First-principles data

AgCTi3 (space group Pm-3m) was studied in r2SCAN, where its R at λ = 450 nm equals 55 %, its R at λ = 550 nm equals 55 %, its R at λ = 633 nm equals 55 % and its R at λ = 650 nm equals 53 %.